Simulation summary

- amorphous InGaZnO4, In atom (neighbours O at 2.05, 2.15, 2.16, 2.26, 2.26 and 2.29 Å; nearest metal Ga at 3.04 Å; 4.52 Å from the defect) at an O vacancy (charge +1; the missing O was bonded to 1 In, 1 Ga and 1 Zn; nearest metals Ga at 1.8 Å, In at 2.1 Å, Zn at 2.7 Å, Zn at 3.0 Å and Ga at 3.4 Å): HSE06 on r²SCAN geometries (remark: not checked against measurements; a learned potential made the glass; this method's Ga and In couplings were 30 to 70% too small in two measured radicals; the isotropic part lacks core polarization; this form is never the stable one in HSE06) isotropic ¹¹⁵In hyperfine coupling 55.8 MHz, principal ¹¹⁵In hyperfine value (smallest in size) 55.2 MHz, principal ¹¹⁵In hyperfine value (middle in size) 55.4 MHz, principal ¹¹⁵In hyperfine value (largest in size) 56.7 MHz